Simulation summary

optB88-vdW//rev-vdW-DF2 gives the reaction 3 Rh(acac)(CO)2(g) + 4 SiH3N(CH3)2(g) → Rh3Si4(s) + 4 CH3NCH2(g) + 3 CH3CCH(g) + 3 CH2CO(g) + 6 CO(g) + 13/2 H2(g) + 3 H2O(g) (acac: acetylacetonate) (remark: this method missed its lab check, putting depositions too far uphill) a ΔEel for the reaction of 14.25 eV, a reaction free energy ΔG(T = 200 °C, pi = 1 bar for each gas) of 0.00 eV, a reaction free energy ΔG(T = 300 °C, pi = 1 bar for each gas) of -2.61 eV and a reaction free energy ΔG(T = 400 °C, pi = 1 bar for each gas) of -5.22 eV. RPBE//rev-vdW-DF2 gives the reaction Rh(acac)3(g) + 24 O3(g) → Rh(s) + 15 CO2(g) + 21/2 H2(g) + 24 O2(g) (acac: acetylacetonate) (remark: this method missed its lab check, putting depositions too far uphill) a ΔEel for the reaction of -81.55 eV, a reaction free energy ΔG(T = 200 °C, pi = 1 bar for each gas) of -99.02 eV, a reaction free energy ΔG(T = 300 °C, pi = 1 bar for each gas) of -102.31 eV and a reaction free energy ΔG(T = 400 °C, pi = 1 bar for each gas) of -105.57 eV. r2SCAN+rVV10//rev-vdW-DF2 predicts that the reaction Ru(C6H6)(chd)(g) + 12 O2(g) → Ru(s) + 12 CO2(g) + 7 H2(g) (chd: 1,3-cyclohexadiene) (remark: this method missed its lab check, putting depositions too far uphill) has a ΔEel for the reaction of -47.15 eV, a reaction free energy ΔG(T = 200 °C, pi = 1 bar for each gas) of -51.28 eV, a reaction free energy ΔG(T = 300 °C, pi = 1 bar for each gas) of -51.95 eV and a reaction free energy ΔG(T = 400 °C, pi = 1 bar for each gas) of -52.65 eV. RPBE//rev-vdW-DF2 gives the reaction Cu(hfac)2(g) + 2 Al(CH3CH(CH2)CH3)3(g) → CuAl2(s) + 3/2 CF3CHCHC(CF3)O(g) + 6 CH3C(CH2)CH3(g) + HCHO(g) + 3/2 CO(g) + 3 HF(g) (hfac: hexafluoroacetylacetonate) (remark: this method missed its lab check, putting depositions too far uphill) a ΔEel for the reaction of 1.48 eV, a reaction free energy ΔG(T = 200 °C, pi = 1 bar for each gas) of -7.03 eV, a reaction free energy ΔG(T = 300 °C, pi = 1 bar for each gas) of -8.65 eV and a reaction free energy ΔG(T = 400 °C, pi = 1 bar for each gas) of -10.27 eV. optB88-vdW//rev-vdW-DF2 gives the reaction 1.321 NbSi2(s) + NbF5(g) → 0.4643 Nb5Si3(s) + 5/4 SiF4(g) (remark: this method missed its lab check, putting depositions too far uphill) a ΔEel for the reaction of -1.94 eV, a reaction free energy ΔG(T = 200 °C, pi = 1 bar for each gas) of -1.92 eV, a reaction free energy ΔG(T = 300 °C, pi = 1 bar for each gas) of -1.92 eV and a reaction free energy ΔG(T = 400 °C, pi = 1 bar for each gas) of -1.92 eV. optB88-vdW//rev-vdW-DF2 gives the reaction Co(Me-amd)2(g) + 2 SiH3CH3(g) → CoSi2(s) + 2 CH3NC(CH3)NCH2(g) + C2H4(g) + 5 H2(g) (Me-amd: N,N'-dimethylacetamidinate) (remark: this method missed its lab check, putting depositions too far uphill) a ΔEel for the reaction of 2.05 eV, a reaction free energy ΔG(T = 200 °C, pi = 1 bar for each gas) of -1.28 eV, a reaction free energy ΔG(T = 300 °C, pi = 1 bar for each gas) of -1.84 eV and a reaction free energy ΔG(T = 400 °C, pi = 1 bar for each gas) of -2.41 eV. rev-vdW-DF2 predicts that the reaction 15 CoSi2(s) + Co(EtCp)2(g) → 16 CoSi(s) + 14 SiC(s) + 9 H2(g) (remark: this method missed its lab check, putting depositions too far uphill) has a ΔEel for the reaction of -6.59 eV, a reaction free energy ΔG(T = 200 °C, pi = 1 bar for each gas) of -11.88 eV, a reaction free energy ΔG(T = 300 °C, pi = 1 bar for each gas) of -12.59 eV and a reaction free energy ΔG(T = 400 °C, pi = 1 bar for each gas) of -13.29 eV. optB88-vdW//rev-vdW-DF2 predicts that the reaction 9 Cu(P(CH3)3)Cp(g) + 13 [Al(CH3)2Cl]2(g) → Cu9Al4(s) + 9 AlCp(g) + 13 Al(CH3)Cl2(g) + 9 P(CH3)3(g) + 39 CH3(g) (remark: this method missed its lab check, putting depositions too far uphill) has a ΔEel for the reaction of 89.49 eV, a reaction free energy ΔG(T = 200 °C, pi = 1 bar for each gas) of 51.36 eV, a reaction free energy ΔG(T = 300 °C, pi = 1 bar for each gas) of 44.47 eV and a reaction free energy ΔG(T = 400 °C, pi = 1 bar for each gas) of 37.70 eV. RPBE//rev-vdW-DF2 predicts that the reaction Mo(PhMe)2(g) + 14 HCOOH(g) → Mo(s) + 28 CO(g) + 22 H2(g) (remark: this method missed its lab check, putting depositions too far uphill) has a ΔEel for the reaction of 29.00 eV, a reaction free energy ΔG(T = 200 °C, pi = 1 bar for each gas) of -0.15 eV, a reaction free energy ΔG(T = 300 °C, pi = 1 bar for each gas) of -5.02 eV and a reaction free energy ΔG(T = 400 °C, pi = 1 bar for each gas) of -9.93 eV. RPBE//rev-vdW-DF2 predicts that the reaction Ir(C2H4)2Cp(g) + 23/2 H2(g) → Ir(s) + 9 CH4(g) (remark: this method missed its lab check, putting depositions too far uphill) has a ΔEel for the reaction of -11.69 eV, a reaction free energy ΔG(T = 200 °C, pi = 1 bar for each gas) of -8.41 eV, a reaction free energy ΔG(T = 300 °C, pi = 1 bar for each gas) of -8.08 eV and a reaction free energy ΔG(T = 400 °C, pi = 1 bar for each gas) of -7.71 eV. r2SCAN+rVV10//rev-vdW-DF2 predicts that the reaction 3 IrCp(CO)2(g) + 10 SiH2I2(g) → Ir3Si5(s) + 3 CpH(g) + 5 SiI4(g) + 6 CO(g) + 17/2 H2(g) (remark: this method missed its lab check, putting depositions too far uphill) has a ΔEel for the reaction of -2.04 eV, a reaction free energy ΔG(T = 200 °C, pi = 1 bar for each gas) of -7.10 eV, a reaction free energy ΔG(T = 300 °C, pi = 1 bar for each gas) of -8.06 eV and a reaction free energy ΔG(T = 400 °C, pi = 1 bar for each gas) of -9.02 eV. RPBE//rev-vdW-DF2 gives the reaction 11 Al(C2H5)3(g) + RuF5(g) → RuAl6(s) + 5 Al(C2H5)2F(g) + 23/2 C2H4(g) + 23/2 C2H6(g) (remark: this method missed its lab check, putting depositions too far uphill) a ΔEel for the reaction of -13.88 eV, a reaction free energy ΔG(T = 200 °C, pi = 1 bar for each gas) of -23.87 eV, a reaction free energy ΔG(T = 300 °C, pi = 1 bar for each gas) of -25.85 eV and a reaction free energy ΔG(T = 400 °C, pi = 1 bar for each gas) of -27.75 eV. optB88-vdW//rev-vdW-DF2 predicts that the reaction Ir(cod)Cp(g) → Ir(s) + 35/4 C(s) + 17/4 CH4(g) (cod: 1,5-cyclooctadiene) (remark: this method missed its lab check, putting depositions too far uphill) has a ΔEel for the reaction of -5.90 eV, a reaction free energy ΔG(T = 200 °C, pi = 1 bar for each gas) of -8.20 eV, a reaction free energy ΔG(T = 300 °C, pi = 1 bar for each gas) of -8.63 eV and a reaction free energy ΔG(T = 400 °C, pi = 1 bar for each gas) of -9.05 eV. rev-vdW-DF2 predicts that the reaction Ti(N(CH3)2)3Cp(g) + 1/2 [AlCl3]2(g) + 7/2 H2(g) → TiAl(s) + CpH(g) + 3 HN(CH3)2(g) + 3 HCl(g) (remark: this method missed its lab check, putting depositions too far uphill) has a ΔEel for the reaction of 5.12 eV, a reaction free energy ΔG(T = 200 °C, pi = 1 bar for each gas) of 3.65 eV, a reaction free energy ΔG(T = 300 °C, pi = 1 bar for each gas) of 3.29 eV and a reaction free energy ΔG(T = 400 °C, pi = 1 bar for each gas) of 2.94 eV. rev-vdW-DF2 predicts that the reaction 2 Ru(dmbd)(CO)3(g) + 3/2 Si2H6(g) → Ru2Si3(s) + 6 C2H2(g) + 6 CO(g) + 17/2 H2(g) (dmbd: 2,3-dimethylbutadiene) (remark: this method missed its lab check, putting depositions too far uphill) has a ΔEel for the reaction of 17.36 eV, a reaction free energy ΔG(T = 200 °C, pi = 1 bar for each gas) of 4.41 eV, a reaction free energy ΔG(T = 300 °C, pi = 1 bar for each gas) of 2.10 eV and a reaction free energy ΔG(T = 400 °C, pi = 1 bar for each gas) of -0.21 eV. optB88-vdW//rev-vdW-DF2 predicts that the reaction TiCpCl3(g) + 7/4 Si2H6(g) → TiSi2(s) + 3/2 SiCl2(g) + 5/2 C2H4(g) + 11/4 H2(g) (remark: this method missed its lab check, putting depositions too far uphill) has a ΔEel for the reaction of 2.59 eV, a reaction free energy ΔG(T = 200 °C, pi = 1 bar for each gas) of 0.17 eV, a reaction free energy ΔG(T = 300 °C, pi = 1 bar for each gas) of -0.34 eV and a reaction free energy ΔG(T = 400 °C, pi = 1 bar for each gas) of -0.85 eV. rev-vdW-DF2 predicts that the reaction 5/8 WSi2(s) + WBr5(g) → 13/8 W(s) + 5/4 SiBr4(g) (remark: this method missed its lab check, putting depositions too far uphill) has a ΔEel for the reaction of -1.98 eV, a reaction free energy ΔG(T = 200 °C, pi = 1 bar for each gas) of -2.08 eV, a reaction free energy ΔG(T = 300 °C, pi = 1 bar for each gas) of -2.09 eV and a reaction free energy ΔG(T = 400 °C, pi = 1 bar for each gas) of -2.11 eV. rev-vdW-DF2 gives the reaction MoF6(g) + 7/2 SiH3N(CH3)2(g) → MoSi2(s) + 3/2 SiF4(g) + 7/2 CH3NCH2(g) + 7 H2(g) (remark: this method missed its lab check, putting depositions too far uphill) a ΔEel for the reaction of -2.90 eV, a reaction free energy ΔG(T = 200 °C, pi = 1 bar for each gas) of -7.93 eV, a reaction free energy ΔG(T = 300 °C, pi = 1 bar for each gas) of -8.81 eV and a reaction free energy ΔG(T = 400 °C, pi = 1 bar for each gas) of -9.70 eV. optB88-vdW//rev-vdW-DF2 predicts that the reaction Rh(C2H4)2Cp(g) + 3/2 Al(CH3)2Cl(g) → RhAl(s) + 1/2 AlCl3(g) + CpH(g) + 2 C2H4(g) + 3/2 C2H2(g) + 5/2 H2(g) (remark: this method missed its lab check, putting depositions too far uphill) has a ΔEel for the reaction of 3.21 eV, a reaction free energy ΔG(T = 200 °C, pi = 1 bar for each gas) of -0.37 eV, a reaction free energy ΔG(T = 300 °C, pi = 1 bar for each gas) of -0.98 eV and a reaction free energy ΔG(T = 400 °C, pi = 1 bar for each gas) of -1.60 eV. RPBE//rev-vdW-DF2 predicts that the reaction Pt(CH3)2(cod)(g) + SiH4(g) → PtSi(s) + 5 C2H2(g) + 6 H2(g) (cod: 1,5-cyclooctadiene) (remark: this method missed its lab check, putting depositions too far uphill) has a ΔEel for the reaction of 10.14 eV, a reaction free energy ΔG(T = 200 °C, pi = 1 bar for each gas) of 2.59 eV, a reaction free energy ΔG(T = 300 °C, pi = 1 bar for each gas) of 1.29 eV and a reaction free energy ΔG(T = 400 °C, pi = 1 bar for each gas) of -0.03 eV. r2SCAN+rVV10//rev-vdW-DF2 gives the reaction Ti(N(CH3)2)3Cp(g) + 4 AlH3(N(CH3)3)(g) → Al3Ti(s) + AlCp(g) + 4 N(CH3)3(g) + 3 HN(CH3)2(g) + 9/2 H2(g) (remark: this method missed its lab check, putting depositions too far uphill) a ΔEel for the reaction of 1.78 eV, a reaction free energy ΔG(T = 200 °C, pi = 1 bar for each gas) of -2.89 eV, a reaction free energy ΔG(T = 300 °C, pi = 1 bar for each gas) of -3.85 eV and a reaction free energy ΔG(T = 400 °C, pi = 1 bar for each gas) of -4.80 eV. RPBE//rev-vdW-DF2 predicts that the reaction 2 Ni(Me-amd)2(g) + SiH4(g) → Ni2Si(s) + 4 CH3CHNCH3(g) + 4 HCN(g) + 4 H2(g) (Me-amd: N,N'-dimethylacetamidinate) (remark: this method missed its lab check, putting depositions too far uphill) has a ΔEel for the reaction of 2.29 eV, a reaction free energy ΔG(T = 200 °C, pi = 1 bar for each gas) of -4.90 eV, a reaction free energy ΔG(T = 300 °C, pi = 1 bar for each gas) of -6.18 eV and a reaction free energy ΔG(T = 400 °C, pi = 1 bar for each gas) of -7.47 eV. RPBE//rev-vdW-DF2 predicts that the reaction Ru(CH2CHCHCH2)(PhEt)(g) → Ru(s) + 8 C(s) + 4 CH4(g) (PhEt: ethylbenzene) (remark: this method missed its lab check, putting depositions too far uphill) has a ΔEel for the reaction of -4.37 eV, a reaction free energy ΔG(T = 200 °C, pi = 1 bar for each gas) of -6.28 eV, a reaction free energy ΔG(T = 300 °C, pi = 1 bar for each gas) of -6.63 eV and a reaction free energy ΔG(T = 400 °C, pi = 1 bar for each gas) of -6.97 eV. rev-vdW-DF2 predicts that the reaction Ru(C6H6)(chd)(g) + SiH3CH3(g) → RuSi(s) + 13/6 C6H6(g) + 7/2 H2(g) (chd: 1,3-cyclohexadiene) (remark: this method missed its lab check, putting depositions too far uphill) has a ΔEel for the reaction of -1.61 eV, a reaction free energy ΔG(T = 200 °C, pi = 1 bar for each gas) of -4.13 eV, a reaction free energy ΔG(T = 300 °C, pi = 1 bar for each gas) of -4.56 eV and a reaction free energy ΔG(T = 400 °C, pi = 1 bar for each gas) of -4.99 eV. rev-vdW-DF2 gives the reaction 2 Ir(CH2CHCH2)(CO)3(g) + 9 Al(CH3)3(g) → Ir2Al9(s) + 33/2 C2H2(g) + 6 CO(g) + 29 H2(g) (remark: this method missed its lab check, putting depositions too far uphill) a ΔEel for the reaction of 47.61 eV, a reaction free energy ΔG(T = 200 °C, pi = 1 bar for each gas) of 18.80 eV, a reaction free energy ΔG(T = 300 °C, pi = 1 bar for each gas) of 14.06 eV and a reaction free energy ΔG(T = 400 °C, pi = 1 bar for each gas) of 9.26 eV. RPBE//rev-vdW-DF2 gives the reaction 13 CoSi2(s) + Co(acac)2(g) → 14 CoSi(s) + 2 SiO2(s) + 10 SiC(s) + 7 H2(g) (acac: acetylacetonate) (remark: this method missed its lab check, putting depositions too far uphill) a ΔEel for the reaction of -9.16 eV, a reaction free energy ΔG(T = 200 °C, pi = 1 bar for each gas) of -12.75 eV, a reaction free energy ΔG(T = 300 °C, pi = 1 bar for each gas) of -13.19 eV and a reaction free energy ΔG(T = 400 °C, pi = 1 bar for each gas) of -13.63 eV. RPBE//rev-vdW-DF2 predicts that the reaction CoCp(CO)2(g) + 2 AlH(CH3)2(g) → CoAl(s) + AlCp(g) + 1/2 C2H4(g) + 2 CO(g) + 3 CH4(g) (remark: this method missed its lab check, putting depositions too far uphill) has a ΔEel for the reaction of -1.33 eV, a reaction free energy ΔG(T = 200 °C, pi = 1 bar for each gas) of -2.90 eV, a reaction free energy ΔG(T = 300 °C, pi = 1 bar for each gas) of -3.24 eV and a reaction free energy ΔG(T = 400 °C, pi = 1 bar for each gas) of -3.57 eV. optB88-vdW//rev-vdW-DF2 predicts that the reaction 5 Nb(CH3)3Cl2(g) + 3/2 Si2Cl6(g) + 17 H2(g) → Nb5Si3(s) + 15 CH4(g) + 19 HCl(g) (remark: this method missed its lab check, putting depositions too far uphill) has a ΔEel for the reaction of -2.98 eV, a reaction free energy ΔG(T = 200 °C, pi = 1 bar for each gas) of -7.59 eV, a reaction free energy ΔG(T = 300 °C, pi = 1 bar for each gas) of -8.79 eV and a reaction free energy ΔG(T = 400 °C, pi = 1 bar for each gas) of -9.92 eV. r2SCAN+rVV10//rev-vdW-DF2 predicts that the reaction Sc(Me-amd)3(g) + 3 [Al(CH3)2Cl]2(g) → Al3Sc(s) + 3 Al(CH3)Cl2(g) + 3 CH3CHNCH3(g) + 9/2 C2H4(g) + 3 HCN(g) + 6 H2(g) (Me-amd: N,N'-dimethylacetamidinate) (remark: this method missed its lab check, putting depositions too far uphill) has a ΔEel for the reaction of 19.00 eV, a reaction free energy ΔG(T = 200 °C, pi = 1 bar for each gas) of 7.36 eV, a reaction free energy ΔG(T = 300 °C, pi = 1 bar for each gas) of 5.29 eV and a reaction free energy ΔG(T = 400 °C, pi = 1 bar for each gas) of 3.23 eV. rev-vdW-DF2 gives the reaction 10/3 Al3Ti(s) + TiF4(g) → 13/3 TiAl2(s) + 4/3 AlF3(s) (remark: this method missed its lab check, putting depositions too far uphill) a ΔEel for the reaction of -3.39 eV, a reaction free energy ΔG(T = 200 °C, pi = 1 bar for each gas) of -2.20 eV, a reaction free energy ΔG(T = 300 °C, pi = 1 bar for each gas) of -1.97 eV and a reaction free energy ΔG(T = 400 °C, pi = 1 bar for each gas) of -1.75 eV. optB88-vdW//rev-vdW-DF2 gives the reaction 3/2 RuSi(s) + Ru(dmbd)(CO)3(g) → 3/2 SiO2(s) + 5/2 Ru(s) + 13/2 C(s) + 5/2 CH4(g) (dmbd: 2,3-dimethylbutadiene) (remark: this method missed its lab check, putting depositions too far uphill) a ΔEel for the reaction of -9.35 eV, a reaction free energy ΔG(T = 200 °C, pi = 1 bar for each gas) of -9.54 eV, a reaction free energy ΔG(T = 300 °C, pi = 1 bar for each gas) of -9.56 eV and a reaction free energy ΔG(T = 400 °C, pi = 1 bar for each gas) of -9.57 eV. RPBE//rev-vdW-DF2 gives the reaction 2 NiAl(s) + Al(CH3)3(g) → Ni2Al3(s) + 3/4 C(s) + 9/4 CH4(g) (remark: this method missed its lab check, putting depositions too far uphill) a ΔEel for the reaction of -1.58 eV, a reaction free energy ΔG(T = 200 °C, pi = 1 bar for each gas) of -1.86 eV, a reaction free energy ΔG(T = 300 °C, pi = 1 bar for each gas) of -1.92 eV and a reaction free energy ΔG(T = 400 °C, pi = 1 bar for each gas) of -1.98 eV.